Computed values

crystal, method, remark, Co-O distance in the transition state (breaking bond) [Å], net Bader charge on the adsorbate in the transition state [e], zero-point correction to the forward barrier [eV]
reaction CoCp(CO)* → Co(Cp)* + CO* on Co(0001), rev-vdW-DF2, "the saddle has no imaginary mode on a rigid slab; the barrier may be far too high, as the path may not begin at the reactant's lowest pose; an earlier saddle may be higher", 2.90, -0.81, -0.16